Simulation summary

crystal  space group  case  theory  remark  highest phonon wavenumber at q = 0 (without LO–TO splitting) [cm⁻¹]
HgMg3Te4  Amm2  +2% uniaxial strain along [001]  r2SCAN  without LO-TO splitting  280